one Ni atom on free-standing graphene with a four-atom hole (one C and its three neighbours) whose 6 rim atoms each carry one H (at the transition state for passing through) was studied in r2SCAN+rVV10, where its distance of the atom from the monolayer mid-plane equals 0.53 angstrom, its atoms-in-molecules (AIM) charge on Ni equals 0.51 e, its Hirshfeld magnetic moment of Ni equals 0.00 μB, its M_tot equals 0 μB, its shortest nickel–carbon distance equals 1.88 angstrom and its structural deformation energy of the sheet equals 0.87 eV.
Si-alloyed polar Pca2₁ Hf0.5Zr0.5O2 with Si on 6.25% of cation sites (film orientation (111), 0% biaxial strain, Hf15Zr15Si2O64 simulation cell, one quasi-random structure) was studied in r2SCAN+rVV10, where its density (ρ) equals 7.957 g/cc and its effective frequency of the polar phonons equals 294 cm⁻¹.
Within a collision-limit estimate on CCSD(T)//PBE0-D3(BJ), the gas-phase reaction AlMe2I → AlMeI + Me (remark: not checked against measurements) is found to have a log10 of the upper limit to the high-pressure-limit rate constant (s⁻¹) at 200 °C of -19.5, a log10 of the upper limit to the high-pressure-limit rate constant (s⁻¹) at 300 °C of -13.0 and a log10 of the upper limit to the high-pressure-limit rate constant (s⁻¹) at 400 °C of -8.4.
The reaction N-H* + Ru(tmm)(CO)3 → N-Ru(CO)3(tmm·H)* (Ru(tmm)(CO)3 = tricarbonyl(trimethylenemethane)ruthenium) at a full inhibitor layer of acetylacetone (enol) (bound by Hacac + NH2* → C5H7O2* + NH3; 3.4 per nm²), less one molecule per cell, on NH2/NH-terminated amorphous Si3N4 (4.3 NH2/nm², 4.3 NH/nm²) (lateral cell area: 1.16 nm²) was studied in r2SCAN+rVV10 (remark: one patch of a glass that a learned potential made; the slab has a lower form), where its r‡(H–C) for the reacting atoms equals 1.46 angstrom, its r‡(Ru–N) for the reacting atoms equals 2.35 angstrom, its r‡(N–H) for the reacting atoms equals 1.25 angstrom and its r‡(Ru–C) for the reacting atoms equals 3.23 angstrom.